DFT results

Compound & Symmetry & System & Method & Remark & Surface energy [J/m2] \\
\hline
CrCo$_{5}$ & Cm & (0 1 0) surface, 6.2 Å slab & DFT (PBEsol) & doubtful: the cells may be in different spin or electronic states, so their differences needn't come from the stated change & 3.23 \\